Q: What does DFT-HSE06 give for the (010) surface of CdHgZn₃Te₅ (Cm, #8) (6.6 Å thick layer)?
A: The ionization potential (IP) is 5.66 eV.

Task: estimate the DFT-PBEsol result for the (001) surface of SrO₂ (Immm, #71) (9.7 Å thick layer).
Answer: ionization potential (IP) 3.43 eV